First-principles data

compound  system  method  remark  triplet-to-singlet electronic energy change [eV]
gaseous MoCl5(OMe2)⁻  triplet, anion of: pentachloro(dimethyl ether)molybdenum  B2GP-PLYP-D3(BJ)//ωB97X-D3(BJ)  the singlet is spin-contaminated, so the true gap is probably about twice this  0.37
gaseous SMe⁺  triplet, cation of: methanethiyl radical  ωB97M-V//ωB97X-D3(BJ)  the singlet is spin-contaminated, so the true gap is probably about twice this  0.44
gaseous Hf(NH3)  name: amminehafnium  PBE0-D3(BJ)//ωB97X-D3(BJ)  the singlet is spin-contaminated, so the true gap is probably about twice this  0.29
gaseous TiF2  name: titanium difluoride  B2GP-PLYP-D3(BJ)//ωB97X-D3(BJ)  the singlet is spin-contaminated, so the true gap is probably about twice this  0.39
gaseous Ge(NH2)⁻  triplet, anion of: amidogermanium  ωB97M-V//ωB97X-D3(BJ)  the singlet is spin-contaminated, so the true gap is probably about twice this  0.14
gaseous MnO(OH)2⁺  triplet, cation of: dihydroxooxomanganese  r²SCAN-D4//ωB97X-D3(BJ)  the singlet is spin-contaminated, so the true gap is probably about twice this; a ground state's spin is unsure  0.30
gaseous MoCl5⁻  triplet, anion of: molybdenum pentachloride  B2GP-PLYP-D3(BJ)//ωB97X-D3(BJ)  the singlet is spin-contaminated, so the true gap is probably about twice this  0.37
gaseous Ru(C2H4)  name: (ethylene)ruthenium  ωB97M-V//ωB97X-D3(BJ)  the singlet is spin-contaminated, so the true gap is probably about twice this  0.31
gaseous TiCl(NMe2)  name: chloro(dimethylamido)titanium  ωB97M-V//ωB97X-D3(BJ)  the singlet is spin-contaminated, so the true gap is probably about twice this  0.31
gaseous VO(NH2)  name: amidooxovanadium  r²SCAN-D4//ωB97X-D3(BJ)  the singlet is spin-contaminated, so the true gap is probably about twice this  0.24
gaseous IrCp(PF3)  name: (cyclopentadienyl)(trifluorophosphine)iridium  r²SCAN-D4//ωB97X-D3(BJ)  the singlet is spin-contaminated, so the true gap may differ much; a ground state's spin is unsure  0.13
gaseous TaEtCl2  name: dichloro(ethyl)tantalum  PBE0-D3(BJ)//ωB97X-D3(BJ)  the singlet is spin-contaminated, so the true gap may differ much; a ground state's spin is unsure  0.10
gaseous Ni(EtCp)H  name: (ethylcyclopentadienyl)hydridonickel  PBE0-D3(BJ)//ωB97X-D3(BJ)  the singlet is spin-contaminated, so the true gap is probably about twice this  0.40
gaseous ZrHCl2⁻  triplet, anion of: dichlorohydridozirconium  B2GP-PLYP-D3(BJ)//ωB97X-D3(BJ)  the singlet is spin-contaminated, so the true gap may differ much; a ground state's spin is unsure  0.06
gaseous TiF(NH3)⁻  triplet, anion of: amminefluorotitanium  B2GP-PLYP-D3(BJ)//ωB97X-D3(BJ)  the singlet is spin-contaminated, so the true gap is probably about twice this; spin-contaminated  0.38
gaseous RuI2(CO)  name: carbonyldiiodoruthenium  r²SCAN-D4//ωB97X-D3(BJ)  the singlet is spin-contaminated, so the true gap may differ much  0.14
gaseous MoBr2(CO)2  name: dibromodicarbonylmolybdenum  ωB97M-V//ωB97X-D3(BJ)  the singlet is spin-contaminated, so the true gap is probably about twice this  0.22
gaseous Ir(NH2)  name: amidoiridium  ωB97M-V//ωB97X-D3(BJ)  the singlet is spin-contaminated, so the true gap is probably about twice this  0.29
gaseous NiF(dmap)  name: (1-dimethylamino-2-propoxo)fluoronickel  r²SCAN-D4//ωB97X-D3(BJ)  the singlet is spin-contaminated, so the true gap may differ much  0.40
gaseous IrF(NH2)⁺  triplet, cation of: amidofluoroiridium  B2GP-PLYP-D3(BJ)//ωB97X-D3(BJ)  the singlet is spin-contaminated, so the true gap is probably about twice this; spin-contaminated  -0.01
gaseous HfEt⁻  triplet, anion of: ethylhafnium  PBE0-D3(BJ)//ωB97X-D3(BJ)  the singlet is spin-contaminated, so the true gap is probably about twice this; more diffuse functions might bind the anion more; the ion is at best metastable  0.09
gaseous Mo(CO)(PF3)  name: carbonyl(trifluorophosphine)molybdenum  B2GP-PLYP-D3(BJ)//ωB97X-D3(BJ)  the singlet is spin-contaminated, so the true gap may differ much; a ground state's spin is unsure  0.09
gaseous Ru(Me-amd)⁺  triplet, cation of: (N,N'-dimethylacetamidinato)ruthenium  r²SCAN-D4//ωB97X-D3(BJ)  the singlet is spin-contaminated, so the true gap is probably about twice this  0.24
gaseous TaHF2  name: difluorohydridotantalum  PBE0-D3(BJ)//ωB97X-D3(BJ)  the singlet is spin-contaminated, so the true gap may differ much; a ground state's spin is unsure  0.21
gaseous Mo(O)Me⁺  triplet, cation of: methyloxomolybdenum  ωB97M-V//ωB97X-D3(BJ)  the singlet is spin-contaminated, so the true gap is probably about twice this  0.28
gaseous IrCp(CNMe)  name: (cyclopentadienyl)(methyl isocyanide)iridium  B2GP-PLYP-D3(BJ)//ωB97X-D3(BJ)  a ground state's spin is unsure  -0.11
gaseous Ti(NMe2)3⁻  triplet, anion of: tris(dimethylamido)titanium  PBE0-D3(BJ)//ωB97X-D3(BJ)  the singlet is spin-contaminated, so the true gap may differ much; a ground state's spin is unsure  0.21
gaseous MoI5⁺  triplet, rearranged, cation of: molybdenum pentaiodide  ωB97M-V//ωB97X-D3(BJ)  the singlet is spin-contaminated, so the true gap is probably about twice this; a ground state's spin is unsure  0.04
gaseous RhO(OH)2⁺  triplet, cation of: dihydroxooxorhodium  r²SCAN-D4//ωB97X-D3(BJ)  the singlet is spin-contaminated, so the true gap is probably about twice this; a ground state's spin is unsure  0.02
gaseous MoO(NMe2)⁺  triplet, cation of: (dimethylamido)oxomolybdenum  ωB97M-V//ωB97X-D3(BJ)  the singlet is spin-contaminated, so the true gap may differ much  0.23
gaseous NiOF⁻  triplet, anion of: fluorooxonickel  B2GP-PLYP-D3(BJ)//ωB97X-D3(BJ)  the singlet is spin-contaminated, so the true gap is probably about twice this  0.52
gaseous Bi(OH)  name: hydroxobismuth  B2GP-PLYP-D3(BJ)//ωB97X-D3(BJ)  the singlet is spin-contaminated, so the true gap is probably about twice this  0.29